First-principles data

NaCrP2O7 (P21/c) by r2SCAN+U => calculated Eg (direct) 3.62 eV
Tl2BeSnTe4 (I-42m) by HSE06 => calculated Eg (direct) 0.95 eV, calculated Eg^SOC 0.74 eV, calculated SOC-corrected minimum direct gap 0.76 eV
SrTeO4 (C2/c) by HSE06 => calculated Eg (direct) 3.45 eV, calculated Eg^SOC 3.42 eV, calculated SOC-corrected minimum direct gap 3.46 eV
Sr2AuAs (Amm2) by HSE06 => calculated Eg (direct) 0.16 eV, calculated Eg^SOC 0.00 eV
BaAg2F6 (P-31m) by HSE06 => calculated Eg (direct) 1.26 eV
C13H20O7 (P21) by HSE06 => calculated Eg (direct) 6.24 eV, calculated Eg^SOC 6.21 eV
Cs3RuOF5 (I4mm) by HSE06 => calculated Eg (direct) 3.28 eV
NaTlCeF6 (P-31c) by HSE06 => calculated Eg (direct) 3.41 eV, calculated Eg^SOC 3.32 eV, calculated SOC-corrected minimum direct gap 3.32 eV
KYTi2O6 (C2/c) by HSE06 => calculated Eg (direct) 5.86 eV, calculated Eg^SOC 5.72 eV
Cs2CuAmBr6 (Fm-3m) by HSE06 => calculated Eg (direct) 1.10 eV
C18H14HgN4S2 (P-1) by r2SCAN+rVV10 => calculated Eg (direct) 1.71 eV, calculated Eg^SOC 1.70 eV
CSO3ClF3 (P21/c) by HSE06 => calculated Eg (direct) 6.62 eV, calculated Eg^SOC 6.61 eV